DFT results

At the DFT-PBE level, neutral Ti on the Hf site (site 2 of 2) in Hf2N5NbTi2 in Cm, no. 8 (30-atom supercell) shows a DOS within ~0.4 eV of EF of 0.384 states/eV per atom. At the DFT-PBEsol level, Ni substituting for Ru in RuPtCoAl3 in P4mm (1 in 4) shows a DOS within ~0.4 eV of EF of 0.383 states/eV per atom and a maximum spin magnetic moment on a single atom of 0.487 Bohr magnetons.